Simulation summary

Formula, Symmetry, Theory, Calculated band gap E_g [eV], experiment
CsBaBr3, R3c, r²SCAN+rVV10, 5.00, -
Na2Zn2Si2O7, C2221, DFT-HSE06, 5.23, -
Mn3Se2S4, Pbca, DFT-HSE06, 1.81, -
C12N2Br2F8, P2_1/c, G0W0 with spin-orbit coupling, 4.10, -
MgZrO3, R3c, DFT-HSE06, 6.46, -
V2MnNi, Fm-3m, DFT-r2SCAN, 0.00, -
InGa2AlO6, P-1, DFT-HSE06, 4.16, -
Ca3SbN, Pm-3m, DFT-HSE06, 1.10, -
CdAlSbS, R3m, r²SCAN+rVV10, 0.64, -
orthorhombic MgSiN2, Pna21, r²SCAN+rVV10, 4.75, band gap = 5.6 eV (X-ray emission and absorption)
Cl, Cmce, DFT-HSE06, 3.69, -
NaInSn2, P2_12_12_1, DFT-HSE06, 0.50, -